{"formula": "rhombohedral F6NaRu", "sg": "R-3, no. 148", "xc": "r2SCAN meta-GGA", "electron effective mass in the ab plane [m_0]": 44}
{"formula": "Sr2Bi2S5", "sg": "P-3m1", "xc": "r²SCAN+rVV10", "electron effective mass in the ab plane [m_0]": 0.28}
{"formula": "orthorhombic MnS3Sn2", "sg": "Pnma, no. 62", "xc": "r²SCAN+rVV10", "effective mass of electrons along the crystallographic b axis [m_0]": 0.33, "electron effective mass me* along the a direction [m_0]": 0.35, "conduction-band effective mass along c [m_0]": 1.2}
{"formula": "FeSn2(CN)6", "sg": "P-3", "xc": "r²SCAN+rVV10", "electron effective mass in the ab plane [m_0]": 1.8, "conduction-band effective mass along c [m_0]": 3.8}
{"formula": "tetragonal CuOPmS", "sg": "P4/nmm, no. 129", "xc": "r2SCAN meta-GGA", "electron effective mass in the ab plane [m_0]": 0.35, "conduction-band effective mass along c [m_0]": 0.58}
{"formula": "Ag2SiF6", "sg": "C2/m", "xc": "r2SCAN meta-GGA", "electron effective mass along a direction 2° from [001] [m_0]": 0.51, "effective mass of electrons along the crystallographic b axis [m_0]": 0.59, "conduction-band effective mass 2° off the bc-plane normal [m_0]": 0.61}
{"formula": "C14H8N2", "sg": "P21/c", "xc": "r²SCAN+rVV10", "me* (4° from [100]) [m_0]": 2.1, "electron effective mass at 4° from c* [m_0]": 3.2, "effective mass of electrons along the crystallographic b axis [m_0]": 10}
{"formula": "monoclinic InMnSe3Ti", "sg": "P2_1/m, no. 11", "xc": "r2SCAN meta-GGA", "electron effective mass me* along the a direction [m_0]": 0.81, "effective mass of electrons along the crystallographic b axis [m_0]": 5.5, "effective mass of electrons along the ab-plane normal [m_0]": 12}